rhombohedral CaMg₂Au₂Zn₂ (R3̄m) | DFT (r2SCAN) | states at the Fermi level per eV per atom of its element (Ca 3d) 0.53 | states at the Fermi level per eV per atom of its element (Au 5d) 0.043 | states at the Fermi level per eV per atom of its element (Zn 3d) 0.006
orthorhombic Sc₃Fe₂Si₃ (Cmcm) | DFT (r2SCAN) | states at the Fermi level per eV per atom of its element (Sc 3d) 0.38 | states at the Fermi level per eV per atom of its element (Fe 3d) 0.57 | states at the Fermi level per eV per atom of its element (Si 3p) 0.091